{"formula": "Li2TeI6", "case": "Sb substituting for Te in a sheet, 1 in 7", "xc": "DFT-HSE06", "remark": "doubtful: it includes the strain energy of another functional's geometry", "energy of substitution [eV]": -0.39}
{"formula": "HfCu2Si2", "sg": "I4/mmm", "case": "(100) surface, 7.4 Å film", "xc": "r2SCAN+SOC", "surface formation energy [J/m^2]": 1.87}
{"formula": "W2B", "sg": "I4/mcm, tetragonal", "case": "Fe substitutional on W (Fe_{W}), with 6.25% iron", "xc": "r2SCAN+rVV10", "near-Fermi-level density of states (DOS, window half-width ≈ 0.4 eV) [states/eV per atom]": 0.477, "DOS spin polarization near E_F [%]": -5.80, "total spin magnetic moment of the cell [Bohr magnetons]": 2.137, "highest spin moment of any atom [Bohr magnetons]": 2.462}
{"formula": "C40 MoSi2", "case": "In substitutional on Mo (In_{Mo}), on 1 of 9 sublattice sites", "xc": "DFT-r2SCAN", "calculated E_LUMO − E_HOMO [eV]": 0.000}
{"formula": "Si5C", "sg": "Cmc2_1, orthorhombic", "case": "N substitutional on C (N_{C}), on 1 of 6 sublattice sites", "xc": "DFT-PBEsol", "near-Fermi-level density of states (DOS, window half-width ≈ 0.4 eV) [states/eV per atom]": 0.126}
{"formula": "HfPt4S4Se6", "sg": "C2/m", "case": "neutral Se vacancy (site 3 of 3), 30-atom cell", "xc": "HSE06+D3(BJ)", "calculated maximum gap around the Fermi energy [eV]": 0.347, "calculated E_LUMO − E_HOMO [eV]": 0.347}
{"formula": "(010)-oriented Sn3Si6C surface", "sg": "Imm2, orthorhombic", "case": "3.9 Å thick film", "xc": "DFT-PBEsol", "E_vac − E_CBM [eV]": 4.71}
{"formula": "W2Co3Pt4", "sg": "C2/m", "xc": "DFT-HSE06", "remark": "doubtful: the cell isn't fully relaxed", "magnetization M [μ_B/atom]": 0.67}